r2SCAN+D3(BJ) run on ZrTeSe4 [C2/m], -3% biaxial strain in the (100) plane finished: effective mass of electrons = 0.49 mₑ
PBEsol run on gallium aluminum phosphide GaAl3P4 [Pmm2], -1.5% biaxial strain in the (100) plane finished: maximum first-shell Ga–neighbour separation r_max = 2.355 angstrom, strain perpendicular to the (100) plane = 1.017 %
WC run on SrCaS2O8 [R-3] finished: hole effective mass (harmonic mean over directions) = 2.801 mₑ
rev-vdW-DF2 run on 1T-TaS2 [P-3m1] finished: electronic DOS in a window of about ±0.2 eV centered on the Fermi energy = 0.493 states/eV per atom, mean carrier speed at the Fermi energy = 5.327 10⁵ m/s
r2SCAN run on Sr4AuCu3 intermetallic [Pmm2] finished: V/N = 29 Å³ per atom
optB88-vdW run on Sr2CoZnO2S2 [P3m1] finished: calculated bandgap energy = 0.3 eV
PET-OMat-S (machine-learned potential) run on Fe2Li6CuAg [Cm] finished: V/N = 15 Å³ per atom
r2SCAN run on InCr4NiSe8 [F-43m], +0.75% uniaxial strain along [001] finished: V/N = 21 Å³ per atom